First-principles data

With HSE06 on r²SCAN+rVV10 geometries, we obtain for tetragonal (P42/nmc) ZrO2 with uncompensated vacancies on 6.25% of the O sites (stress-free, Zr32O60 cell) (remark: not checked against measurements) a ΔE_HOMO relative to the polar Pca2_1 phase, aligned at the anions of 0.73 eV and a ΔE_C relative to the polar Pca21 phase (aligned at the anions) of 0.25 eV.
Calculations on Ta diffusion in bulk hcp Ru with DFT (PBEsol) (remark: the same calculation in r2SCAN missed its lab check) yield a migration energy of the Ta–vacancy pair on Ru sites of 2.44 eV.
Calculations on a •N≡Al2Ga center near the Si3N4 interface with polar Al0.25Ga0.75N surfaces (0.8 Å into the Al0.25Ga0.75N from interface 2, the N face, (000-1), of Al0.25Ga0.75N against Si3N4, total charge 0, reaction: N-H + H′2 → N-H′ + HH′) with r2SCAN meta-GGA (remark: one path at one site in one model; an end point may not be fully relaxed; the path dips below its end; not checked against measurements) yield an energy difference between final and initial states, E_f − E_i of 0.00 eV.
With HSE06 hybrid DFT, we obtain for the nitrogen interstitial in fluorite calcium fluoride a r_min(N–F), charge state q = +3 of 1.36 Å, a r_min(N–F), charge state q = +2 of 1.36 Å, a r_min(N–F), charge state q = +1 of 1.38 Å, a r_min(N–F), charge state q = 0 of 1.44 Å, a r_min(N–F), charge state q = -1 of 2.48 Å and a r_min(N–Ca), charge state q = -2 of 2.28 Å.
Calculations on CH3N(C)CH2 on Al/Co-terminated CoAl(110) with optB88-vdW//rev-vdW-DF2 (remark: the same calculation in rev-vdW-DF2 missed its lab check) yield a formation energy E_f with respect to gaseous CH4, NH3 and H2 of 3.09 eV.
With r²SCAN+rVV10, we obtain for a shorted Hf0.5Zr0.5O2-based FeCAP (Pca21 phase, (111) orientation) with V(111) electrodes (6 cation layers thick, ordered alloy, bcc V strained to match the film, abrupt interfaces, single domain, polarization referenced to cubic fluorite) (remark: this method missed its lab check; an electrode reconstructed; includes any change in the interface's bonding) a Δφ_Bn on switching P from pointing toward the electrode to pointing away from it of -0.19 eV, an electron barrier change ΔΦ_n upon switching, scaled to the thick-film limit (polarization away from the electrode minus toward it) of -0.18 eV and a screening length λ_eff of -0.025 Å.
Calculations on gaseous IrHF3⁺ (singlet, cation of: trifluorohydridoiridium) with ωB97X-D3(BJ) yield an Ir Hirshfeld charge of 0.95 e, a H Hirshfeld charge of 0.14 e and a Hirshfeld atomic charge of each F of -0.03 e.
Calculations on F on O's site in amorphous In-Ga-Zn oxide (In:Ga:Zn = 10:1:1) (charge +1, as a fluoride ion, with F bonded to Ga at 1.92 Å, In at 2.35 Å) with r2SCAN meta-GGA (remark: a learned potential made the glass) yield a highest harmonic LVM wavenumber of the defect in a rigid host of 378 cm^-1 and a Bader charge of that F of -0.81 e.